DFT results

With DFT-PBE, we obtain for InSb [Cmc21] (+3.6% biaxial strain in the (11-20) plane) (remark: doubtful: the k-points may have missed a band edge, or a crossing of bands) a calculated energy gap between occupied and unoccupied states of 0.035 eV.
Calculations on a neutral Te vacancy (site 4 of 6) in BiSb3Te6 [P1] (30-atom cell) with DFT (LDA) yield a calculated energy gap between occupied and unoccupied states of 0.190 eV.
With MS2, we obtain for Ge4Si5Sn3 [P3m1] a calculated energy gap between occupied and unoccupied states of 0.000 eV.
Calculations on a P atom occupying a Ge lattice site (site 1 of 3) in Ge6SiSn5 [P31m] (1 of 18 replaced) with DFT (r2SCAN) yield a calculated energy gap between occupied and unoccupied states of 0.000 eV.
Calculations on a neutral Te vacancy (3-fold site) in rhombohedral Sb2Te3 [R-3m] (under +3% of biaxial strain in the (0001) plane, 35-atom cell) with PBEsol+D3(BJ) yield a calculated energy gap between occupied and unoccupied states of 0.099 eV.
Calculations on ordered In0.75Al0.25Sb0.5As0.5 [C2] with PBEsol+D3 yield a calculated energy gap between occupied and unoccupied states of 0.000 eV.
Calculations on a neutral Te vacancy (site 3 of 3) in SnGe2Te3 [Cm] (24-atom cell) with DFT-PBE yield a calculated energy gap between occupied and unoccupied states of 0.115 eV.
With hybrid DFT (HSE06), we obtain for a neutral In vacancy (site 4 of 4) in As3Ga2In4P3 [P1] (24-atom host supercell) (remark: doubtful: the moment doesn't fit the electron count, so bands are partly filled on this k-mesh) a calculated energy gap between occupied and unoccupied states of 0.000 eV, a total magnetic moment per cell of 1.999 Bohr magnetons and a highest spin magnetic moment among all atomic sites of 0.338 Bohr magnetons.
Calculations on a neutral Ga vacancy (site 6 of 6) in Ga3PAs2 [P3m1] (36-atom cell) with hybrid DFT (HSE06) (remark: doubtful: the moment doesn't fit the electron count, so bands are partly filled on this k-mesh) yield a calculated energy gap between occupied and unoccupied states of 0.000 eV, a total magnetic moment per cell of 2 Bohr magnetons and a highest spin magnetic moment among all atomic sites of 0.287 Bohr magnetons.
Calculations on a Pb atom occupying an In lattice site (site 2 of 5) in AlAs6In5 [P1] (1 of 20 replaced) with DFT (r2SCAN) yield a calculated energy gap between occupied and unoccupied states of 0.000 eV.
Calculations on a Cr atom occupying a Cu lattice site in CdCuF4 [I4/mcm] (1 of 4 replaced) with HSEsol yield a calculated energy gap between occupied and unoccupied states of 0.777 eV, a total magnetic moment per cell of 7 Bohr magnetons and a highest spin magnetic moment among all atomic sites of 3.033 Bohr magnetons.
Calculations on ordered Zn0.25Cd0.75O [P-43m] with WC yield a calculated energy gap between occupied and unoccupied states of 0.000 eV.
With DFT-PBE, we obtain for C substituting for N (site 1 of 4) in GeSi2N4 [P21/m] (6.25% C) (remark: doubtful) a calculated energy gap between occupied and unoccupied states of 0.487 eV.
Calculations on neutral interstitial Li in InN (36-atom host supercell) with DFT-PBE yield a calculated energy gap between occupied and unoccupied states of 0.000 eV.
With AM05, we obtain for AsGa3Sb2 [Imm2] a calculated energy gap between occupied and unoccupied states of 0.015 eV.
Calculations on a neutral Pt-on-Sn antisite defect (site 2 of 2) in PtSe8Sn3 [P-3m1] (36-atom host supercell) with rev-vdW-DF2 yield a calculated energy gap between occupied and unoccupied states of 0.000 eV.